Task: estimate the DFT (r2SCAN) result for the Cl-decorated V_O near the interface between amorphous SiO₂ and the (2̄01) face of β-Ga₂O₃ (1.0 Å inside β-phase Ga₂O₃ from interface #1) (remark: one site in one model; shallow levels aren't counted).
Answer: stable charge across the gap of β-Ga2O3 1 e